{"formula": "Sc2FePt intermetallic", "sg": "P4/mmm, no. 123", "case": "(110) facet, 11.2-Å-thick slab", "xc": "PBEsol+DMFT", "maximum long-time d-shell magnetic moment in the paramagnetic phase [μB]": 1.924, "maximum equal-time d-shell moment [μB]": 2.344, "QP mass enhancement": 2.930}
{"formula": "corundum-type vanadium sesquioxide", "sg": "R-3c, no. 167", "xc": "PBEsol+DMFT", "maximum long-time d-shell magnetic moment in the paramagnetic phase [μB]": 1.615, "maximum equal-time d-shell moment [μB]": 2.055}
{"formula": "BaMnP2Se8", "sg": "P-3, no. 147", "xc": "PBEsol+DMFT", "maximum long-time d-shell magnetic moment in the paramagnetic phase [μB]": 3.499, "maximum equal-time d-shell moment [μB]": 3.699}
{"formula": "Nb2IrRh intermetallic", "sg": "P4/mmm, no. 123", "case": "neutral H_i, 32-site supercell", "xc": "PBEsol+DMFT", "maximum long-time d-shell magnetic moment in the paramagnetic phase [μB]": 0.127, "maximum equal-time d-shell moment [μB]": 1.722}
{"formula": "MnFe2Co2 intermetallic", "sg": "P3m1, no. 156", "xc": "PBEsol+DMFT", "maximum long-time d-shell magnetic moment in the paramagnetic phase [μB]": 0.719, "maximum equal-time d-shell moment [μB]": 2.112}
{"formula": "Co3Si (cobalt silicide)", "sg": "P63/mmc, no. 194", "case": "Ag_Si, sublattice concentration 1/6", "xc": "PBEsol+DMFT", "maximum long-time d-shell magnetic moment in the paramagnetic phase [μB]": 0.526, "maximum equal-time d-shell moment [μB]": 1.513}
{"formula": "FeCo5 intermetallic", "sg": "P-62m, no. 189", "case": "(10-10) facet, 3.7-Å-thick slab", "xc": "PBEsol+DMFT", "maximum long-time d-shell magnetic moment in the paramagnetic phase [μB]": 1.946, "maximum equal-time d-shell moment [μB]": 2.436, "QP mass enhancement": 4.370}
{"formula": "Ti2NiAs (titanium nickel arsenide)", "sg": "P21/m, no. 11", "case": "(001) facet, 13.1-Å-thick slab", "xc": "PBEsol+DMFT", "maximum long-time d-shell magnetic moment in the paramagnetic phase [μB]": 0.347, "maximum equal-time d-shell moment [μB]": 1.679, "QP mass enhancement": 1.289}
{"formula": "MgSc3Fe2 intermetallic", "sg": "P4/mmm, no. 123", "case": "(110) facet, 4.4-Å-thick slab", "xc": "PBEsol+DMFT", "maximum long-time d-shell magnetic moment in the paramagnetic phase [μB]": 0.459, "maximum equal-time d-shell moment [μB]": 1.816, "QP mass enhancement": 1.173}
{"formula": "CsCl-type RhIn", "sg": "Pm-3m", "case": "Mg substituting for In, 1 in 16", "xc": "PBEsol+DMFT", "maximum long-time d-shell magnetic moment in the paramagnetic phase [μB]": 0.069, "maximum equal-time d-shell moment [μB]": 1.143}
{"formula": "half-Heusler TiNiSb", "xc": "PBEsol+DMFT", "maximum long-time d-shell magnetic moment in the paramagnetic phase [μB]": 0.324, "maximum equal-time d-shell moment [μB]": 1.676}
{"formula": "Y2MnNi3Ga4", "sg": "P-4m2", "xc": "PBEsol+DMFT", "maximum long-time d-shell magnetic moment in the paramagnetic phase [μB]": 3.230, "maximum equal-time d-shell moment [μB]": 3.453}